First-principles data

Task: estimate the r²SCAN result for RbLi2LaF6 [P4/mmm].
Answer: static dielectric constant 24.3

Task: estimate the r2SCAN+rVV10 result for Na2ZnSnS4 [I-4].
Answer: static dielectric constant 7.9

Q: What does r²SCAN give for Na6CdCl8 [Fm-3m]?
A: The static dielectric constant is 5.4.

Q: What does r²SCAN give for Lu2MoO6 [C2/c]?
A: The static dielectric constant is 18.0.

Q: What does r²SCAN give for Li5BaF7 [P31c]?
A: The static dielectric constant is 12.6.

Task: estimate the r2SCAN+rVV10 result for KI2O5F [Pc].
Answer: static dielectric constant 10.2

Task: estimate the r²SCAN result for Y2Ti3MoO12 [P-1].
Answer: static dielectric constant 22.5

Q: What does r2SCAN+rVV10 give for NaSnP [P63mc]?
A: The static dielectric constant is 13.3.

Task: estimate the HSE06 result for Ba2AuSb [Fm-3m].
Answer: static dielectric constant 26.6

Task: estimate the r²SCAN result for Na3AsS4 [Cmc21].
Answer: static dielectric constant 6.6

Q: What does r2SCAN+rVV10 give for PbSnS2 [P21/m]?
A: The static dielectric constant is 32.3.

Q: What does r²SCAN give for gold(III) oxide [Fdd2]?
A: The static dielectric constant is 9.1.